rev-vdW-DF2 predicts that adsorbed SiH4 on clean TiN(100) (molecular adsorption, coverage 0.86 nm⁻²) has a shortest bond from adsorbate Si to surface N of 1.77 Å.